RPBE//rev-vdW-DF2 gives the decomposition of surface-bound Al(C2H5)Cl to surface-bound AlCl and C2H5 on aluminum-terminated NiAl(100) an energy barrier for the surface reaction from the adsorbed initial state of 0.47 eV.
RPBE//rev-vdW-DF2 gives the dissociation of SiCl2F2* into SiClF2* and Cl* on the Si-terminated HfSi(210) surface (lattice parameters b < c < a) (remark: DFT didn't follow the whole path; the reactant is unbound in this method, so this means little) an energy barrier for the surface reaction from the adsorbed initial state of 0.44 eV.
r²SCAN+rVV10//rev-vdW-DF2 gives the decomposition of adsorbed MoOCl to adsorbed MoO and adsorbed Cl on silicon-terminated Mo3Si(110) with 14.8 preadsorbed silicon atoms per square nanometer (slab area 1.35 × 10⁻¹⁴ cm² per cell) (remark: the same calculation in rev-vdW-DF2 missed its lab check on clean surfaces' barriers; an adsorbed state may be short-lived; the layer has a lower arrangement that the search missed; the surface itself rearranges) an energy barrier for the surface reaction from the adsorbed initial state of 0.46 eV.
optB88-vdW//rev-vdW-DF2 predicts that the reaction SiHCl3* → SiCl3* + H* on Si-terminated MnP-type RhSi(011) (axes b < a < c) precovered with 20.2 Rh per nm² (1.58 nm² cell) (remark: the same calculation in rev-vdW-DF2 missed its lab check on clean surfaces' barriers; an adsorbed state may be short-lived; it may split as it lands; the path may rise further; only an estimate, as no saddle converged; further bonds break past the saddle) has an energy barrier for the surface reaction from the adsorbed initial state of 0.21 eV.
rev-vdW-DF2 gives the reaction N2H4* → 2 NH2* on Rh(111) precovered with 1.9 (MeCp) per nm² (slab area 1.57 × 10⁻¹⁴ cm² per cell) (remark: this method missed its lab check on clean surfaces' barriers) an energy barrier for the surface reaction from the adsorbed initial state of 0.38 eV and a reverse barrier height, Eb,rev, from products at infinite separation on the surface of 1.74 eV.
optB88-vdW//rev-vdW-DF2 gives the reaction CHCCHCO* → CHCCH* + CO* on Al/Ru-terminated RuAl(110) (remark: the same calculation in rev-vdW-DF2 missed its lab check) an energy barrier for the surface reaction from the adsorbed initial state of 0.71 eV and an ETS relative to the gas-phase reactant of -3.38 eV.
r²SCAN+rVV10//rev-vdW-DF2 gives N2H4* → NH2NH* + H* on Mo(321) precovered with 10.8 F/nm² (slab area 1.11 × 10⁻¹⁴ cm² per cell) (remark: the same calculation in rev-vdW-DF2 missed its lab check on clean surfaces' barriers; the layer rearranges into a higher form than its reference, and a lower one may exist) an energy barrier for the surface reaction from the adsorbed initial state of 0.85 eV.
r²SCAN+rVV10//rev-vdW-DF2 predicts that the reaction Ru(dmbd)(CO)3* → Ru(CH3C(CH)C(CH2)CH3)(CO)3* + H* on Ru(10-15) (dmbd: 2,3-dimethylbutadiene) (remark: the same calculation in rev-vdW-DF2 missed its lab check; it probably has a faster way to split) has an energy barrier for the surface reaction from the adsorbed initial state of 0.62 eV and an ETS relative to the gas-phase reactant of -4.98 eV.
RPBE//rev-vdW-DF2 predicts that dissociation of adsorbed CNH into CN* and H* on Al-terminated ZrAl3(110) (D0₂₃ structure) has an energy barrier for the surface reaction from the adsorbed initial state of 0.87 eV.
optB88-vdW//rev-vdW-DF2 predicts that the reaction SiHCl3* → SiCl3* + H* on Si-terminated IrSi(011) (axes b < a < c) precovered with 3.8 PF3 per nm² (slab area 1.57 × 10⁻¹⁴ cm² per cell) (remark: the same calculation in rev-vdW-DF2 missed its lab check on clean surfaces' barriers) has an energy barrier for the surface reaction from the adsorbed initial state of 0.41 eV, an ETS relative to the gas-phase reactant of -0.10 eV and a change in transition-state energy from the clean surface, with both energies relative to the gas of 0.36 eV.
rev-vdW-DF2 gives scission of surface-bound IrH(PF3)4 into surface-bound IrH(PF3)3 and PF3 on Ir(111) predosed with O to 5.0 atoms/nm² (slab area 1.61 × 10⁻¹⁴ cm² per cell) (remark: this method missed its lab check on clean surfaces' barriers; the saddle is mainly another motion than the bond's breaking) an energy barrier for the surface reaction from the adsorbed initial state of 0.88 eV.
RPBE//rev-vdW-DF2 predicts that the reaction SiH3N(CH3)2* → N(CH3)2* + SiH3* on Si-terminated NiSi2(111) precovered with 3.5 N(CH3)2 per nm² (slab area 1.15 × 10⁻¹⁴ cm² per cell) (remark: the layer rearranges into a higher form than its reference, and a lower one may exist; the reactant is unbound in this method, so this means little) has an energy barrier for the surface reaction from the adsorbed initial state of 2.64 eV.
r²SCAN+rVV10//rev-vdW-DF2 gives the decomposition of CoCl2* to CoCl* + Cl* over silicon-terminated CoSi2(111) with preadsorbed cobalt (5.4 atoms/nm²) (slab area 1.12 × 10⁻¹⁴ cm² per cell) (remark: the same calculation in rev-vdW-DF2 missed its lab check on clean surfaces' barriers) an energy barrier for the surface reaction from the adsorbed initial state of 0.59 eV, an ETS relative to the gas-phase reactant of -3.25 eV and a change in transition-state energy from the clean surface, with both energies relative to the gas of -0.56 eV.
r²SCAN+rVV10//rev-vdW-DF2 predicts that the reaction Cu(dmap)* → Cu* + dmap* on Al/Cu-terminated η2-CuAl(001) (axes b < c < a) (dmap: 1-dimethylamino-2-propoxide) (remark: the same calculation in rev-vdW-DF2 missed its lab check; the surface itself rearranges; DFT didn't follow the whole path) has an energy barrier for the surface reaction from the adsorbed initial state of 0.78 eV.
RPBE//rev-vdW-DF2 gives CH4* → CH3* + H* on a CoAl(110) slab (Al/Co-terminated) with a preadsorbed CH3 coverage of 7.7 nm⁻² (slab area 0.91 × 10⁻¹⁴ cm² per cell) (remark: the barrier may be too high, as the path starts above the reactants' lowest state; the program warned about an electronic state) an energy barrier for the surface reaction from the adsorbed initial state of 2.00 eV, an ETS relative to the gas-phase reactant of 2.07 eV and a change in transition-state energy from the clean surface, with both energies relative to the gas of 1.09 eV.
optB88-vdW//rev-vdW-DF2 predicts that the reaction Rh(PF3)* → Rh* + PF3* on Al/Rh-terminated RhAl(110) precovered with 7.9 P per nm² (slab area 1.01 × 10⁻¹⁴ cm² per cell) (remark: the same calculation in rev-vdW-DF2 missed its lab check on clean surfaces' barriers; the surface itself rearranges; the layer rearranges into a lower form than its reference; the layer has a lower arrangement that the search missed; counts from the reactant's rearranged layer; the top may be too high, as its layer is in a higher form than the reactant's; the search may have missed a lower arrangement of the layer; the barrier may be too low, as DFT didn't follow the whole path) has an energy barrier for the surface reaction from the adsorbed initial state of 0.93 eV.
optB88-vdW//rev-vdW-DF2 predicts that fluorine loss from adsorbed SiF2CH3 (SiF2CH3* → SiFCH3* + F*) on the Ni/Si-terminated NiSi(010) slab with bulk axes b < a < c (remark: the same calculation in rev-vdW-DF2 missed its lab check) has an energy barrier for the surface reaction from the adsorbed initial state of 0.47 eV.
rev-vdW-DF2 gives the reaction SiHN(CH2CH(CH3)(O))(CH3)2* → dmap* + SiH* on Ni(111) (dmap: 1-dimethylamino-2-propoxide) (remark: this method missed its lab check) an energy barrier for the surface reaction from the adsorbed initial state of 0.27 eV.
r²SCAN+rVV10//rev-vdW-DF2 predicts that the reaction Ti(NH3)CpCl2* → Ti(NH3)CpCl* + Cl* on N/Ti-terminated TiN(100) (remark: the same calculation in rev-vdW-DF2 missed its lab check) has an energy barrier for the surface reaction from the adsorbed initial state of 0.08 eV.
optB88-vdW//rev-vdW-DF2 gives the reaction PtF3* → PtF2* + F* on Pt(111) (remark: the same calculation in rev-vdW-DF2 missed its lab check) an energy barrier for the surface reaction from the adsorbed initial state of 0.91 eV.
RPBE//rev-vdW-DF2 gives the CCCC(CF2)O* → CCCC(CF)O* + F* step on the (101) face of Al/Cu-terminated θ-CuAl2 (remark: the surface itself rearranges) an energy barrier for the surface reaction from the adsorbed initial state of 0.68 eV.
rev-vdW-DF2 predicts that the reaction Pt(CH2CHCH2)2* → Pt(CH2CHCH2)* + CH2CHCH2* on Si-terminated PtSi(011) (axes b < a < c) precovered with 17.7 Pt per nm² (slab area 1.58 × 10⁻¹⁴ cm² per cell) (remark: this method missed its lab check on clean surfaces' barriers; the surface itself rearranges) has an energy barrier for the surface reaction from the adsorbed initial state of 0.29 eV and an ETS relative to the gas-phase reactant of -3.06 eV.
rev-vdW-DF2 gives the reaction NiCp2* → Ni(cyclo[CCHCHCHCH])(Cp)* + H* on Al-terminated Ni2Al3(10-11) (remark: this method missed its lab check) an energy barrier for the surface reaction from the adsorbed initial state of 1.35 eV and an ETS relative to the gas-phase reactant of -0.55 eV.
rev-vdW-DF2 gives the reaction SiClI2* → SiClI* + I* on Sc/Si-terminated ScSi(010) (axes c < a < b) (remark: this method missed its lab check; further bonds break past the saddle) an energy barrier for the surface reaction from the adsorbed initial state of 0.04 eV.
optB88-vdW//rev-vdW-DF2 predicts that the reaction Co(iPr-dad)2* → Co(CH3CH(CH3)NCHCNCH(CH3)CH3)(iPr-dad)* + H* on Co/Si-terminated CoSi(100) precovered with 0.6 iPr-dad per nm² (1.56 nm² cell, iPr-dad: 1,4-diisopropyl-1,4-diazabutadiene) (remark: the same calculation in rev-vdW-DF2 missed its lab check on clean surfaces' barriers) has an energy barrier for the surface reaction from the adsorbed initial state of 0.63 eV and a change in transition-state energy from the clean surface, with both energies relative to the gas of -0.19 eV.
r²SCAN+rVV10//rev-vdW-DF2 gives the reaction TiCpCl3* → TiCl3* + (Cp)* on Si-terminated C54-TiSi2(111) precovered with 17.6 Ti per nm² (slab area 1.36 × 10⁻¹⁴ cm² per cell) (remark: the same calculation in rev-vdW-DF2 missed its lab check on clean surfaces' barriers; the program warned about an electronic state; an adsorbed state may be short-lived; it may split as it lands; may include the slab's own magnetism; DFT didn't follow the whole path) an energy barrier for the surface reaction from the adsorbed initial state of 0.70 eV.
RPBE//rev-vdW-DF2 predicts that the reaction Sc(acac)3* → Sc(CH3C(O)CHC(CH2)O)(acac)2* + H* on Al/Sc-terminated Al3Sc(111) precovered with 3.4 C2H5 per nm² (2.03 nm² cell, acac: acetylacetonate) (remark: the layer rearranges into a higher form than its reference, and a lower one may exist; the reactant is unbound in this method, so this means little) has an energy barrier for the surface reaction from the adsorbed initial state of 0.69 eV.
optB88-vdW//rev-vdW-DF2 predicts that Mo(C6H6)2(NH3)* dissociation to Mo(C6H6)(NH3)* + C6H6* on β-Mo2N(001) (Mo/N termination) (remark: the same calculation in rev-vdW-DF2 missed its lab check; an adsorbate's ring lies on the surface, and has nearly left its metal) has an energy barrier for the surface reaction from the adsorbed initial state of 0.64 eV.